First-principles data

Q: What does GGA-PBEsol give for an ultrathin sheet of CoTe₂ (cobalt telluride) (180°-twisted bilayer, Te-on-Te stacking)?
A: The DOS near EF (about ±0.2 eV) is 0.705 states/eV per atom.

Q: What does DFT-LDA give for the Co-Ag-Au-Zn compound Co₄AgAuZn₂ (space group P2₁/m) (2/2 superlattice)?
A: The average volume per atom is 12.3 Å³ per atom.